DFT results

An arsenic atom occupying a sulfur lattice site (site 2 of 3) in Ge8S3Se5 (space group Pm, monoclinic) (1 out of 6) was studied in r²SCAN+rVV10, where its ΔE_sub equals 1.60 eV.
A potassium atom occupying a cesium lattice site in Zn2RbCsP2 (space group P-3m1, trigonal) (1 out of 4) was studied in vdW-DF3-opt2, where its ΔE_sub equals 0.12 eV.
As substituting for Al in double perovskite Sr2AlTaO6 (space group Fm-3m) (1 in 4) was studied in DFT (r2SCAN), where its ΔE_sub equals 7.76 eV.
A gallium atom occupying a gold lattice site (7-fold site) in Sn2Au4Sb (space group P2_1/m, monoclinic) (1 out of 16) was studied in optB88-vdW (remark: doubtful: it includes the strain energy of another functional's geometry), where its ΔE_sub equals 0.18 eV.
A lanthanum atom occupying a zirconium lattice site in reidite (zirconium silicate) (1 out of 4) was studied in DFT (PBEsol), where its ΔE_sub equals 3.04 eV.
Within r²SCAN+SOC, Zr substituting for Hf in HfTiAl2 (space group P4/mmm) (1 in 8) (remark: doubtful: it includes the strain energy of another functional's geometry) is found to have a ΔE_sub of -0.17 eV.
S substituting for N (site 1 of 2) in Ti8CN3 (space group P-4m2) (1 in 6) was studied in DFT (PBEsol), where its ΔE_sub equals 2.39 eV.
Within hybrid DFT (HSE06), a scandium atom occupying an yttrium lattice site in Zn4RhY (space group F-43m, cubic) (1 out of 4) (remark: doubtful: it includes the strain energy of another functional's geometry) is found to have a ΔE_sub of 0.05 eV.
A cobalt atom occupying a niobium lattice site (12-fold site) in Nb5Se4 (space group I4/m, tetragonal) (1 out of 15) was studied in DFT (PBEsol), where its ΔE_sub equals 0.89 eV.
A bismuth atom occupying a cadmium lattice site (site 1 of 2) in Hg2CdTe3 (space group Pm, monoclinic) (1 out of 4) was studied in PET-OMAD-S (machine-learned potential), where its ΔE_sub equals 1.10 eV.
A chromium atom occupying a manganese lattice site in sodium permanganate (space group P2_1/c, monoclinic) (1 out of 4) was studied in r²SCAN+rVV10 (remark: doubtful: it relaxed to a cell whose proportions differ from the given one's by over 8%), where its ΔE_sub equals -0.50 eV.
Within WC, a zinc atom occupying a gold lattice site in AuLaO3 (space group P2_1/m, monoclinic) (1 out of 6) (remark: doubtful: it includes the strain energy of another functional's geometry) is found to have a ΔE_sub of -1.27 eV.
Within PET-OMAD-S (machine-learned potential), a copper atom occupying a tantalum lattice site in tantalum disulfide (space group R-3m, rhombohedral) (1 out of 8) (remark: doubtful: it includes the strain energy of another functional's geometry) is found to have a ΔE_sub of 3.55 eV.
A mercury atom occupying an indium lattice site in InZnPd2 (space group P4/mmm, tetragonal) (1 out of 8) was studied in DFT (r2SCAN), where its ΔE_sub equals 0.58 eV.
Within r²SCAN+rVV10, a molybdenum atom occupying a germanium lattice site (next to 3 Co and 6 Ti) in CoTiGe (space group P31m, trigonal) (1 out of 9) (remark: doubtful) is found to have a ΔE_sub of 3.57 eV.
Within N12, Ga substituting for Zn in ScCo2ZnGe2 (space group P-3m1) (1 in 6) (remark: doubtful: it includes the strain energy of another functional's geometry) is found to have a ΔE_sub of -0.28 eV.
Within DFT (r2SCAN), a gold atom occupying a copper lattice site in wurtzstannite copper zinc silicon selenide (1 out of 8) is found to have a ΔE_sub of 0.85 eV.
An antimony atom occupying a tantalum lattice site (site 4 of 4) in a sheet of WTa4Se10 (1 out of 8) was studied in vdW-DF2 (remark: doubtful: it includes the strain energy of another functional's geometry), where its ΔE_sub equals 2.77 eV.
A cadmium atom occupying an indium lattice site in InNi2CoSb (space group P-6m2, hexagonal) (1 out of 6) was studied in hybrid DFT (HSE06) (remark: doubtful: it includes the strain energy of another functional's geometry), where its ΔE_sub equals 0.76 eV.
A zirconium atom occupying a titanium lattice site (next to 8 Fe) in NiFe3Ti4 (space group Pmmm, orthorhombic) (1 out of 16) was studied in vdW-DF3-opt2 (remark: doubtful: it includes the strain energy of another functional's geometry), where its ΔE_sub equals 0.77 eV.
B substituting for C in tetragonal YC2 (space group I4/mmm) (1 in 16) was studied in optB88-vdW (remark: doubtful: it includes the strain energy of another functional's geometry), where its ΔE_sub equals 0.49 eV.
A hafnium atom occupying a titanium lattice site in NiTiSc (space group P-62m, hexagonal) (1 out of 9) was studied in hybrid DFT (HSE06) (remark: doubtful: it includes the strain energy of another functional's geometry), where its ΔE_sub equals 0.06 eV.
Within MACE-MPA-0 (machine-learned potential), Lu substituting for Er in ErAuCu4 (space group F-43m) (1 in 4) is found to have a ΔE_sub of 0.01 eV.
An arsenic atom occupying a germanium lattice site (site 2 of 4) in Sn3Ge4 (space group R-3m, rhombohedral) (1 out of 24) was studied in PET-OMAD-S (machine-learned potential), where its ΔE_sub equals 0.01 eV.
An oxygen atom occupying a nitrogen lattice site (site 4 of 5) in Hf8CN5 (space group P1, triclinic) (1 out of 10) was studied in DFT (LDA) (remark: doubtful: it includes the strain energy of another functional's geometry), where its ΔE_sub equals -1.19 eV.
A chromium atom occupying a vanadium lattice site in vanadium aluminum carbide MAX phase (space group P6_3/mmc, hexagonal) (1 out of 16) was studied in DFT (PBEsol), where its ΔE_sub equals 0.69 eV.
A germanium atom occupying a carbon lattice site in Sc2C3N6 (space group R-3c, rhombohedral) (1 out of 12) was studied in hybrid DFT (HSE06), where its ΔE_sub equals 2.89 eV.
Within hybrid DFT (HSE06), a manganese atom occupying a chromium lattice site in chromium nitride (space group I4/mmm, tetragonal) (1 out of 16) (remark: doubtful: it includes the strain energy of another functional's geometry) is found to have a ΔE_sub of 1.45 eV.
A zinc atom occupying a gallium lattice site in Ga6Ti10C (space group P-31m, trigonal) (1 out of 18) was studied in DFT (r2SCAN), where its ΔE_sub equals 1.05 eV.
An arsenic atom occupying a tellurium lattice site (next to 2 Ga and 1 In) in Ga2In4Te3Se3 (space group Cm, monoclinic) (1 out of 9) was studied in optB88-vdW (remark: doubtful: it includes the strain energy of another functional's geometry), where its ΔE_sub equals 1.06 eV.
A nickel atom occupying an iron lattice site (site 3 of 5) in AlFe14Si (space group P4/mmm, tetragonal) (1 out of 28) was studied in DFT (PBEsol), where its ΔE_sub equals 0.36 eV.
Within DFT (r2SCAN), Mn substituting for V in TiVMo2N4 (space group P3m1) (1 in 4) is found to have a ΔE_sub of 1.78 eV.